Computed values

When BiLi2NaBr6 in R-3 ((0001) in-plane biaxial strain of +0.75%) is calculated with PET-MAD-S 1.6+D3(BJ) (machine-learned potential), the strain-induced change in total energy is 0.406 meV atom⁻¹ and the average in-plane normal stress (+ tensile, − compressive) is 0.307 GPa.
We ran DFT-HSE06 on W3V2Ti2 in R-3m and found that its formation energy is 0.00 eV per atom.
We ran DFT-HSE06 on AuTiZr2 in P4_2/mmc and found that its density of electronic states g(E) within roughly 0.2 eV on either side of the Fermi level is 0.604 states/eV per atom.
We ran DFT-r2SCAN on AgCa2 in I4/mmm and found that its volume is 30.7 Å3/atom.